Computed values

Crystal; Space group; Case; Theory; Remark; Result
K2HfH6; P-62m; Tb substitutional on K (Tb_K); r2SCAN with HSE06 band edges; 4f levels left out; "double donor level (2+/+) above Ev 3.46 eV; double donor level (2+/+) below Ec 1.42 eV; donor level (+/0) above Ev 4.01 eV; donor ionization energy (+/0) 0.88 eV; acceptor ionization energy (0/-) 4.56 eV; acceptor level (0/-) below Ec 0.32 eV"
BiGa2S4; P4/nnc; As substitutional on S (As_S); hybrid DFT (HSE06); -; "donor level (+/0) above Ev 0.70 eV; donor ionization energy (+/0) 2.60 eV; acceptor ionization energy (0/-) 0.86 eV; acceptor level (0/-) below Ec 2.44 eV"
RuTe2; Pa-3; F substitutional on Te (F_Te); DD-RSH-CAM; -; "donor level (+/0) above Ev 0.58 eV; donor ionization energy (+/0) 0.00 eV"
Y3Cu3Sb4; I-43d; Mg substitutional on Y (Mg_Y); r2SCAN with HSE06 band edges; -; "acceptor ionization energy (0/-) 0.01 eV; acceptor level (0/-) below Ec 0.61 eV"
CsErCdTe3; Cmcm; vacancy on the Cs sublattice (V_Cs); DD-RSH-CAM; 4f levels left out; "acceptor ionization energy (0/-) 0.05 eV; acceptor level (0/-) below Ec 2.51 eV"
KZr(HPO4)(PO4); P2/c; vacancy on the K sublattice (V_K), site 2e at 0 0.02 0.25; DD-RSH-CAM; further charges may be stable; "acceptor ionization energy (0/-) 2.90 eV; acceptor level (0/-) below Ec 6.20 eV"
KSrF3; Pmmn; vacancy on the F sublattice (V_F), site 2b at 0.25 0.75 0.09; hybrid DFT (HSE06); By its imaginary polar vibration the perfect crystal would distort at 0 K, and these numbers are for the undistorted form; "donor level (+/0) above Ev 6.97 eV; donor ionization energy (+/0) 1.26 eV; acceptor ionization energy (0/-) 7.92 eV; acceptor level (0/-) below Ec 0.30 eV"
Na2S2O3; P21/c; H interstitial (H_i); DD-RSH-CAM; -; "transition level (+/-) above Ev 4.07 eV; transition level (+/-) below Ec 3.85 eV"
SrTe3O8; P42/m; S substitutional on O (S_O), site 8k at 0.19 0.59 0.19; hybrid DFT (HSE06); -; "transition level (4+/0) above Ev 1.13 eV; transition level (4+/0) below Ec 2.59 eV"
Ag2B2SeS3; C2; Se-on-B antisite (Se_B); hybrid DFT (HSE06); further charges may be stable; "donor level (+/0) above Ev 0.53 eV; donor ionization energy (+/0) 2.21 eV; acceptor ionization energy (0/-) 0.63 eV; acceptor level (0/-) below Ec 2.12 eV; transition level (-/3-) above Ev 2.10 eV; transition level (-/3-) below Ec 0.64 eV"
β-Ga2O3; C2/m; Si on Ga's site next to Ti on Ga's site; hybrid DFT (HSE06); -; "double donor level (2+/+) above Ev 3.24 eV; double donor level (2+/+) below Ec 0.95 eV"
K2SrP4O12; I-4; N substitutional on O (N_O), site 8g at 0.05 0.8 0.57; hybrid DFT (HSE06); -; "donor level (+/0) above Ev 0.17 eV; donor ionization energy (+/0) 7.47 eV; acceptor ionization energy (0/-) 2.73 eV; acceptor level (0/-) below Ec 4.92 eV"
bixbyite In2O3; Ia-3; Hf on In's site next to Mo on In's site; PBE0; -; triple donor level (3+/2+) above Ev 2.35 eV
Cu2ZnSiS4; Pmn21; N on S's site, site 2a at 0 0.68 0.34; DD-RSH-CAM; further charges may be stable; "acceptor ionization energy (0/-) 1.36 eV; acceptor level (0/-) below Ec 1.94 eV"
Cu2InAlS4; I-4; Mg on Cu's site, site 2c at 0 0.5 0.25; hybrid DFT (HSE06); -; "donor level (+/0) above Ev 2.03 eV; donor ionization energy (+/0) 0.03 eV"
theta-Al2O3; -; defect pair of a vacancy on the Al sublattice and a Ga substitutional on Al (V_Al–Ga_Al); PBE0; -; "donor level (+/0) above Ev 0.73 eV; acceptor ionization energy (0/-) 1.55 eV; double acceptor level (-/2-) above Ev 1.96 eV"
3C-SiC; -; Mg interstitial (Mg_i); DD-RSH-CAM; further charges may be stable; "double donor level (2+/+) above Ev 2.29 eV; double donor level (2+/+) below Ec 0.17 eV; donor ionization energy (+/0) 0.04 eV"
WMoS4; Amm2; S-on-Mo antisite (S_Mo); r2SCAN+rVV10 with HSE06 band edges; -; "acceptor ionization energy (0/-) 0.81 eV; acceptor level (0/-) below Ec 0.72 eV; double acceptor level (-/2-) above Ev 1.37 eV; double acceptor level (-/2-) below Ec 0.16 eV"
Cd5SeS4; R3m; In substitutional on Cd (In_Cd), site 3a at 0 0 0; hybrid DFT (HSE06); -; "donor level (+/0) above Ev 1.69 eV; donor ionization energy (+/0) 0.02 eV"
monoclinic ZrO2; P21/c; Cl on O's site next to Hf on Zr's site; PBE0; -; "donor level (+/0) above Ev 5.26 eV; acceptor ionization energy (0/-) 5.52 eV"
α-quartz GeO2; P3121; defect pair of a vacancy on the Ge sublattice and a Hf substitutional on Ge (V_Ge–Hf_Ge); PBE0; "the host may rearrange around Hf_Ge–v_Ge(+2); the host may rearrange around Hf_Ge–v_Ge(+1); a lower state of Hf_Ge–v_Ge(+2) may be missing"; double donor level (2+/+) above Ev 0.72 eV
Cu2CdSiTeSe3; Cm; N substitutional on Te (N_Te); DD-RSH-CAM; -; "acceptor ionization energy (0/-) 0.06 eV; acceptor level (0/-) below Ec 1.72 eV"
BaZn2Si2O7; Cmcm; P on Si's site; hybrid DFT (HSE06); -; "transition level (+/-) above Ev 4.99 eV; transition level (+/-) below Ec 0.27 eV"
HgCdS2; Pmn21; native S interstitial (S_i); r2SCAN+rVV10 with HSE06 band edges; further charges may be stable; "transition level (3+/+) above Ev 0.22 eV; transition level (3+/+) below Ec 1.02 eV; donor level (+/0) above Ev 0.55 eV; donor ionization energy (+/0) 0.69 eV"